Q: What does SevenNet-l3i5 (machine-learned potential) give for stannite-type Cu<sub>2</sub>CdSnTe<sub>4</sub>?
A: The volume is 31.1 Å³/atom.

Q: What does LDA give for Zn<sub>2</sub>STe (space group P-4m2) ((001)-plane biaxial strain: +1.2%)?
A: The hole mass (harmonic mean over directions) is 0.225 m_e, the energy relative to the unstrained cell is 1.723 meV/atom and the mean in-plane stress, positive in tension is 0.997 GPa.